DFT results

monoclinic Ti$_2$BaO$_3$F$_4$ in C2/m
functional: r2SCANh
computed energy gap: 3.99 eV

LaZnGa2AlP4O in P63mc
functional: hybrid DFT (HSE06)
computed energy gap: 1.82 eV

Cs2Cd2Te3 in C2/c
functional: hybrid DFT (HSE06)
computed energy gap: 2.09 eV

orthorhombic Th$_3$CrLu$_2$O$_{12}$ in Cmme
functional: hybrid DFT (HSE06)
computed energy gap: 3.43 eV

Li2InGa2Si2As in P3m1
functional: r2SCAN+rVV10
computed energy gap: 0.63 eV

rhombohedral HfAs$_2$S$_2$ in R$\bar{3}$m
functional: hybrid DFT (HSE06)
computed energy gap: 0.42 eV

monoclinic ordered Sc$_{0.125}$Al$_{0.875}$N in Cm
functional: DD-r2SCANH
computed energy gap: 6.25 eV

rhombohedral Sr$_3$As$_2$O$_8$ in R$\bar{3}$m
functional: hybrid DFT (HSE06)
computed energy gap: 6.15 eV